HSE06-D3(BJ)//r²SCAN+rVV10 with a ωB97M-V cluster correction predicts that the etch step (*O)2SiF2 + HF(g) + HF(g) → (*O)SiF3 + *OH + HF(g) (HF breaking the Si-O back bond, with a second HF as the proton's relay; once the site has reacted with 2 HF) on siloxane-terminated α-quartz SiO2(0001), bare (simulation cell of 1.44 nm²) (remark: not checked against measurements; a better way to the gas may need less) has a desorption energy of the gaseous product of 0.33 eV.